Calculated properties

A surface Ti atom (bonded to 5 O, and to O of the adsorbate; 1.6 Å below the adsorbate-free surface's top heavy atom; one of 2 alike) beside reacted MeSO3H (split into CH3O3S (on Ti) and H (on O)) on hydroxylated anatase TiO2(001), with 4.7 terminal OH per nm² (coverage 0.78 per nm²) was studied in HSE06 ΔSCF on r²SCAN+rVV10 geometries (remark: its lab check passed, but had no case like this; the real surface's full reconstruction is left out; other products may be lower; less sure for a transition metal in a compound), where its binding energy offset of the titanium 2p3/2 photoemission peak from the substrate's own peak equals 0.06 eV.